silicon monoselenide (space group Cmc2_1, orthorhombic), sheet, 2 layers
functional: r²SCAN+D4
IP: 4.91 eV

Al4CdAs4Se (space group R3m, rhombohedral), (11-20)-oriented surface, 6.1 Å film
functional: DFT-LDA
IP: 5.55 eV

NiBa2B2O6 (space group C2/m, monoclinic), (010)-oriented surface, 7.9 Å film
functional: rMS-RPBEl
IP: 4.70 eV

SnRhTe (space group P2_1/c, monoclinic), (110)-oriented surface, 8.8 Å film
functional: hybrid DFT (HSE06)
IP: 5.03 eV